Calculated properties

Calculations on the (100) surface of Al5P2Sb3 (Imm2) (8.3 Å film) with DFT-HSE06 yield a γ$_{surf}$ of 0.66 J/m².

With DFT-r2SCAN, we obtain for Ti$_{4}$Fe$_{5}$Ga (101) (No. 123) (8.6 Å thick) (remark: doubtful) a γ$_{surf}$ of 2.34 J/m².

With DFT-r2SCAN, we obtain for the (110) surface of Sc3ZnAl2 (P4/mmm) (9.3 Å film) a γ$_{surf}$ of 1.40 J/m².

Calculations on the (11-20) surface of SrTiF6 (R-3m) (3.6 Å film) with DFT-HSE06 yield a γ$_{surf}$ of 0.17 J/m².

With BEEF-vdW, we obtain for Ti$_{2}$Fe$_{3}$Pt$_{4}$ (001) (No. 12) (15.3 Å thick) (remark: doubtful: it includes the strain energy of another functional's geometry) a γ$_{surf}$ of 2.17 J/m².

With HISS+SOC, we obtain for Hf$_{2}$N (001) (No. 58) (9.6 Å thick) (remark: doubtful: it includes the strain energy of another functional's geometry) a γ$_{surf}$ of 2.62 J/m².

Calculations on Mn$_{5}$FeCo$_{6}$ (010) (No. 65) (11.9 Å thick) with DFT-r2SCAN yield a γ$_{surf}$ of 2.41 J/m².

With DFT (LDA), we obtain for Sr$_{2}$PdZn (11-20) (No. 160) (8.8 Å thick) (remark: doubtful: it includes the strain energy of another functional's geometry) a γ$_{surf}$ of 0.84 J/m².